First-principles data

We ran r2SCAN on a (001)-oriented surface of MnP-type platinum silicide (12.0 Å film) and found that its density of states N(E) averaged over approximately E_F ± 0.2 eV is 0.264 states/eV per atom.